Calculated properties

When CaY₂Se₄ (#74) is calculated with r²SCAN+rVV10, the conduction-band effective mass is 0.40 m₀. We ran GGA-PBEsol on Cd5HgS2Se4 (P1) and found that its conduction-band effective mass is 0.04 m₀. We ran r²SCAN+SOC on Mg₂Pb₂Se₃Te (#1) (remark: doubtful) and found that its conduction-band effective mass is 0.35 m₀. We ran GGA-PBEsol on K5HBr4 (I4/mmm) and found that its conduction-band effective mass is 0.42 m₀. We ran HSE on Be₂SnSiSb₃As (#1) and found that its conduction-band effective mass is 0.26 m₀. We ran N12 on LaSeS (#8) (remark: doubtful) and found that its conduction-band effective mass is 0.75 m₀. We ran r²SCAN+D3(BJ) on ZrO2I2 (P-1) (remark: doubtful) and found that its conduction-band effective mass is 2.37 m₀. We ran HSE on Al₆As₅N (#157) and found that its conduction-band effective mass is 0.16 m₀. When K₃ScF₆ (#12) is calculated with LDA, the conduction-band effective mass is 0.58 m₀. We ran HSE on Ba₂AuN (#166) (remark: doubtful) and found that its conduction-band effective mass is 0.27 m₀. We ran HLE17 on GaAlBAs₃ (#8) and found that its conduction-band effective mass is 0.28 m₀. We ran HISS on a two-dimensional crystal of TiP₂O₆F₂ (#164) (1-layer-thick film) and found that its conduction-band effective mass is 1.05 m₀.